First-principles data

Pd₂Cu₁₃ (space group P-1), +1.5% biaxial strain in the (001) plane; GGA-PBEsol; N(E) within ~0.4 eV of EF: 0.322 states/eV per atom; E_strained − E_unstrained: 3.289 meV per atom; average in-plane stress (tensile positive): 2.797 GPa
Fe₂Co₂Cu₅Au₃ (space group Cm), -0.5% biaxial strain in the (001) plane; HSE; N(E) within ~0.4 eV of EF: 0.264 states/eV per atom; near-EF spin polarization: -15.61 %; maximum local spin moment: 3.253 μB
TaW₃Se₈ (space group Imm2), +0.5% uniaxial strain along [100]; r2SCAN+rVV10; N(E) within ~0.4 eV of EF: 0.253 states/eV per atom
Mn₁₄CrCo (space group P4/mmm); GGA-PBEsol; N(E) within ~0.4 eV of EF: 1.435 states/eV per atom
NbSnPt2S8 (space group C2/m); OFR2; N(E) within ~0.4 eV of EF: 0.211 states/eV per atom
Cu₆MoO₈ (space group Pm-3), -3.6% uniaxial strain along [110], other dimensions held; GGA-PBEsol; N(E) within ~0.4 eV of EF: 0.709 states/eV per atom; E_strained − E_unstrained: 9.179 meV per atom; σ_uniaxial (tensile > 0): -7.217 GPa
Y₂ScNi₉ (space group R-3m); BEEF-vdW; N(E) within ~0.4 eV of EF: 0.977 states/eV per atom; near-EF spin polarization: -6.43 %; maximum local spin moment: 0.081 μB
Ca₂NbO₃ (space group C2/m); DFT-LDA (remark: doubtful: a missing or small moment may come from starting with too little spin, or none); N(E) within ~0.4 eV of EF: 0.414 states/eV per atom
Sc3Ag3CrSe8 (space group R-3m); r²SCAN; N(E) within ~0.4 eV of EF: 0.438 states/eV per atom; near-EF spin polarization: 14.06 %; maximum local spin moment: 3.032 μB
ZnAl₂B₆ (space group P6₃/mmc); HSE12s; N(E) within ~0.4 eV of EF: 0.091 states/eV per atom
CoIrSb₂O₈ (space group P-1), -0.75% biaxial strain in the (010) plane; GGA-PBEsol; N(E) within ~0.4 eV of EF: 0.486 states/eV per atom; E_strained − E_unstrained: 0.910 meV per atom; average in-plane stress (tensile positive): -1.506 GPa
RuCo2Ni2Si10 (space group R3m); GGA-PBEsol; N(E) within ~0.4 eV of EF: 0.282 states/eV per atom